Computed values

Within optB88-vdW, the (110) surface of S4SnZr (Imma, orthorhombic) (10.3 Å film) is found to have a VBM depth below vacuum of 6.40 eV.